GeOCl2 [Pnna] | r2SCAN+rVV10 | average volume per atom 25.2 Å³/atom
ZrP2S6 [R3] | r2SCAN+rVV10 | average volume per atom 23.6 Å³/atom
lithium gallium vanadium oxide LiGaVO4 [C2/m] | r2SCAN+U | average volume per atom 10.1 Å³/atom
Eu2SeBr2 [P-3m1] | r2SCAN+rVV10 | average volume per atom 32.1 Å³/atom
SrRhIrB2 [I-4m2] | DFT (r2SCAN) | average volume per atom 16.2 Å³/atom
URbSe2Cl [P21/m] | r2SCAN+rVV10 | average volume per atom 33.2 Å³/atom
lanthanum ruthenium rhodium silicide La2Ru3RhSi4 [P-4m2] | DFT (r2SCAN) | average volume per atom 17.8 Å³/atom
intermetallic Sr2Mg16Ag [R3m] | DFT (r2SCAN) | average volume per atom 25.2 Å³/atom
EuSHBr [P63mc] | r2SCAN+rVV10 | average volume per atom 25.8 Å³/atom
CrThO10I2 [P212121] | DFT (r2SCAN) | average volume per atom 15.0 Å³/atom
intermetallic LiSr4Ag3 [Pmm2] | DFT (r2SCAN) | average volume per atom 32.9 Å³/atom
BiEuO2I [P21/m] | DFT (r2SCAN) | average volume per atom 24.5 Å³/atom